Formula, Case, Theory, Remark, Result
pristine molybdenum (110) substrate, "Hf atom (bonded to 4 N) of intact adsorbed Hf(NEtMe)4, adsorbed at an areal density of 0.65/nm²", PBEsol ΔSCF on r2SCAN+rVV10 geometries, "its lab check passed, but had no case like this; its calibration, in a metal, may not carry over; less sure for a transition metal in a compound", "Hf 4f7/2 binding energy (referenced to the Fermi level, calibrated to one measured line) 15.12 eV"
InP (F-43m) with F on 3.12% of the P sites (6.1×10²⁰ cm⁻³), "periodic array of neutral dopants, at the undoped r2SCAN+rVV10 lattice, site symmetry mm2, no spin-orbit coupling", DFT (r2SCAN), "not checked against measurements; another form is close in energy, and other methods may prefer it", dopant-induced shift of the lowest CBM sublevel -1.703 eV; spectral weight of the lowest level of the split conduction band edge 10 %; shift with doping of the next-to-lowest level of the split conduction band minimum (CBM) 0.165 eV; spectral weight of the second-lowest level of the split conduction band edge 80 %